DFT results

Crystal, Symmetry, Method, Theoretical density [g/cm^3]
LaIrI, P-3m1, HSE06+D3, 8.42